Computed values

XeF2 adsorbed on α-cristobalite SiO2(101) with 4.9 Si-CH3 per nm², coverage 0.61 per nm², intact by HSE06-D3//r²SCAN+rVV10 (remark: not checked against measurements; at best metastable, as a reacted form is lower in r2SCAN+rVV10) -> adsorption energy, negative when adsorption is favourable -0.29 eV